First-principles data

Task: estimate the DFT-PBEsol result for B2Ta3 (P4/mbm).
Answer: density of states within about 0.2 eV of the Fermi level 0.263 states/eV per atom

Q: What does DFT-r2SCAN give for AuCsMgTe2 (Cmme)?
A: The volume is 36 Å³ per atom.

Q: What does DFT-HSE06 give for Cl6InRbSn (P312)?
A: The energy of formation is -1.4 eV per atom.

Task: estimate the DFT-r2SCAN result for GaRhS (Pmn21).
Answer: lowest optical phonon at the zone centre (negative if imaginary) 86.48 cm⁻¹

Q: What does DFT-PBEsol give for FGeLaN2 (Cmcm)?
A: The mean electron mass is 0.66 electron masses.

Q: What does HISS give for BTi2 (R3m)?
A: The calculated band gap is 0.0 eV.

Task: estimate the BEEF-vdW result for Mg2ScNbO6 (Fm-3m) (remark: doubtful).
Answer: hole mass (harmonic mean over directions) 1.656 m_e

Q: What does DFT-r2SCAN give for B2CoMo2 (Immm)?
A: The longest distance from B to its first shell of neighbours is 2.067 Å.

Task: estimate the DFT-r2SCAN result for CuInO3SeSr2 (P4/nmm).
Answer: volume 17 Å³ per atom

Task: estimate the AM05 result for Ge2NiPd2Pt (P-4m2).
Answer: density of states within about 0.2 eV of the Fermi level 0.203 states/eV per atom

Q: What does DFT-HSE06 give for ordered In1.5Al0.5NP (Cm)?
A: The calculated band gap is 0.3 eV.

Q: What does DFT-PBEsol give for Ti4Bi2Sb5As (Amm2)?
A: The density of states within about 0.4 eV of the Fermi level is 0.457 states/eV per atom, the shear modulus (Hill average) is 55.66 GPa, the Young's modulus (Hill average) is 140.3 GPa, the highest zone-centre vibration of the computed cell is 281.0 cm⁻¹, the energy of mixing from Ti2BiSb3 and Ti2BiAs3 in the Fmm2 structure is 10.12 meV/atom and the Poisson's ratio (Hill average) is 0.260.

Task: estimate the DFT-r2SCAN result for BCu2GaTe4 (I-4) (+0.5% uniaxial deformation along [100]) (remark: without LO-TO splitting).
Answer: top optical phonon 481 cm⁻¹

Task: estimate the DFT (LDA) result for SrCrO4 (I41/amd).
Answer: mean electron mass 1.44 electron masses

Q: What does DFT-HSE06 give for RuTa5 (C2/m)?
A: The calculated band gap is 0.0 eV.

Q: What does DFT-r2SCAN give for SnGe4Se4Te (R3m) (+1.5% biaxial strain in the (0001) plane)?
A: The strain normal to the (0001) plane is -2.283 %.

Task: estimate the DFT-PBEsol result for AlCu3S4 (I-42m) (+0.75% uniaxial deformation along [001]).
Answer: volume 18 Å³ per atom

Q: What does HISS+SOC give for BaCd2N2 (P-3m1)?
A: The calculated band gap is 1.3 eV.

Task: estimate the r2SCAN+SOC result for CdCsP (P4/nmm) (remark: doubtful: it includes the strain energy of another functional's geometry).
Answer: energy of formation -0.5 eV per atom

Q: What does DFT-r2SCAN give for CdCsNaSe2 (I-4m2)?
A: The energy of formation is -1.2 eV per atom.

Task: estimate the DFT (LDA) result for C2CaNi (Amm2).
Answer: lowest optical phonon at the zone centre (negative if imaginary) 220.5 cm⁻¹

Task: estimate the DFT-r2SCAN result for AlN6Sc2Y3 (C2/m).
Answer: hole mass (harmonic mean over directions) 0.403 m_e

Task: estimate the DFT-HSE06 result for Ge2LaSc (Amm2).
Answer: density of states within about 0.2 eV of the Fermi level 0.569 states/eV per atom and mean Fermi velocity 3.705 10⁵ m/s

Q: What does DFT (LDA) give for FeV2 (Cmcm) (remark: doubtful: it includes the strain energy of another functional's geometry)?
A: The energy of formation is -0.2 eV per atom.